We ran r²SCAN on Sc2Sr3O6 (space group I4/mmm, no. 139) and found that its first-neighbor distance r(Sc–O) is 1.95 Å and its first-neighbor distance r(Sr–O) is 2.41 Å.